Calculations on Ni8CuRhAl10 (I4/mmm) (+4.5% biaxial strain in the (001) plane) with r2SCAN yield a DOS near EF (about ±0.4 eV) of 0.408 states/eV per atom, a strain energy of 26.89 meV atom⁻¹ and a direction-averaged in-plane stress σip (positive for tension) of 8.219 GPa.

With HSE06, we obtain for hexagonal Zr2FeSi3 (P63/mmc) a DOS near EF (about ±0.4 eV) of 0.488 states/eV per atom.

Calculations on hexagonal Ti4InAs3 (P63/mmc) with LDA yield a DOS near EF (about ±0.4 eV) of 0.674 states/eV per atom.

With LDA, we obtain for hexagonal TaWMo2Se8 (P-6m2) (ε_biax = -1.5% in the (0001) plane) a DOS near EF (about ±0.4 eV) of 0.218 states/eV per atom.

With SCAN, we obtain for tetragonal CrNi (P4/mmm) a DOS near EF (about ±0.4 eV) of 0.729 states/eV per atom, a near-EF spin polarization of 9.65 % and a largest atomic spin magnetic moment of 1.748 Bohr magnetons.

With r2SCAN, we obtain for AgNi3Cu2 (P-3m1) (on the lattice of CoNi3Cu2) a DOS near EF (about ±0.4 eV) of 0.833 states/eV per atom, a near-EF spin polarization of -52.26 %, a G_Hill of 87.56 GPa, an aggregate Young's modulus Y (VRH) of 236.7 GPa, an elastic stiffness constant C11 of 438.6 GPa and an elastic stiffness constant C12 of 203.6 GPa.

With r2SCAN+D3(BJ), we obtain for trigonal Zr2Pt2Se5Te3 (P3m1) (ε_biax = -2.4% in the (0001) plane) a DOS near EF (about ±0.4 eV) of 0.257 states/eV per atom, a strain energy of 13.36 meV atom⁻¹ and a direction-averaged in-plane stress σip (positive for tension) of -3.632 GPa.

With PBEsol, we obtain for RuNiCu9Al (P3m1) a DOS near EF (about ±0.4 eV) of 0.626 states/eV per atom.

With PBEsol, we obtain for hexagonal La2Pt8NiPd (P6/mmm) a DOS near EF (about ±0.4 eV) of 0.724 states/eV per atom, a G_Hill of 81.08 GPa, an aggregate Young's modulus Y (VRH) of 213.7 GPa, a highest Gamma-point phonon wavenumber of the calculated cell of 300.7 1/cm, an energy difference ΔE with respect to the P-6m2 ordered configuration of -15.49 meV atom⁻¹ and a ν (Hill average) of 0.318.

With r2SCAN, we obtain for orthorhombic Ta12RhAuSb2 (Pmm2) (ε_biax = +0.8% in the (001) plane) a DOS near EF (about ±0.4 eV) of 0.769 states/eV per atom, a strain energy of 3.168 meV atom⁻¹ and a direction-averaged in-plane stress σip (positive for tension) of 3.467 GPa.

Calculations on Ta4W3Ru (Pmmm) with BLYP yield a DOS near EF (about ±0.4 eV) of 0.526 states/eV per atom.

Calculations on trigonal Sr3NiBi2O9 (P-3m1) with PBEsol yield a DOS near EF (about ±0.4 eV) of 0.193 states/eV per atom.